DFT results

LiBeBO3 (space group C222)
functional: r²SCAN
magnetization M: 0.0 Bohr magnetons per atom

ThSbTe (space group P4/nmm)
functional: r²SCAN
magnetization M: 0.0 Bohr magnetons per atom

Mg3Sc2Si3O12 (space group Pnma)
functional: r²SCAN
magnetization M: 0.0 Bohr magnetons per atom

lithium niobium sulfide Li3NbS4 (space group I-43m)
functional: GGA-PBE
magnetization M: 0.0 Bohr magnetons per atom

FePa2O6 (space group Immm)
functional: r2SCAN+U
magnetization M: 0.0 Bohr magnetons per atom

manganese rhodium selenide MnRh2Se4 (space group C2/m)
functional: r2SCAN+rVV10
magnetization M: 0.0 Bohr magnetons per atom

manganese chromium tungsten oxide Mn2CrWO6 (space group P1)
functional: r2SCAN+U
magnetization M: 0.0 Bohr magnetons per atom

CsFeSe2 (space group C2/m)
functional: r2SCAN+rVV10
magnetization M: 0.0 Bohr magnetons per atom

HfVAs (space group Pnma)
functional: r²SCAN
magnetization M: 0.0 Bohr magnetons per atom

lithium hafnium iodide LiHfI4 (space group P-1)
functional: r2SCAN+rVV10
magnetization M: 0.0 Bohr magnetons per atom

indium tantalum oxide InTaO3 (space group Fd-3m)
functional: r²SCAN
magnetization M: 0.0 Bohr magnetons per atom

thallium actinium bromide Tl3Ac2Br15 (space group R32)
functional: r2SCAN+rVV10
magnetization M: 0.0 Bohr magnetons per atom

Tb-Rh-Pd-Cd compound TbRh2Pd2Cd3 (space group Pn-3m)
functional: r²SCAN
remark: 4f moments left out
magnetization M: 0.0 Bohr magnetons per atom

rhombohedral NiF3 (space group R-3c)
functional: GGA-PBE
magnetization M: 0.2 Bohr magnetons per atom

PbFCl-type CaHCl
functional: r²SCAN
magnetization M: 0.0 Bohr magnetons per atom

CrHF2 (space group I41/amd)
functional: r2SCAN+U
magnetization M: 0.0 Bohr magnetons per atom

bismuth manganese telluride BiMn5Te8 (space group P3m1)
functional: r2SCAN+rVV10
magnetization M: 0.0 Bohr magnetons per atom

PSI (space group P21/c)
functional: rev-vdW-DF2
magnetization M: 0.0 Bohr magnetons per atom

TcOCl2 (space group Immm)
functional: r2SCAN+rVV10
magnetization M: 0.0 Bohr magnetons per atom

Sr3Fe2O5Br2 (space group I4/mmm)
functional: GGA-PBE
magnetization M: 0.0 Bohr magnetons per atom

cesium iron sulfide Cs3FeS3 (space group R3m)
functional: r²SCAN
magnetization M: 0.0 Bohr magnetons per atom

Zn2Cr4SeS7 (space group R3m)
functional: r²SCAN
magnetization M: 0.9 Bohr magnetons per atom

SrNiGe3 (space group I4mm)
functional: r²SCAN
magnetization M: 0.0 Bohr magnetons per atom

Cs2CuBr4 (space group Pnma)
functional: r2SCAN+rVV10
magnetization M: 0.0 Bohr magnetons per atom